Formula, Symmetry, Method, Bulk elastic modulus [GPa]
Ba1 Cd1 O8 S2, R3̄, MACE-MPA-0 (machine-learned potential), 45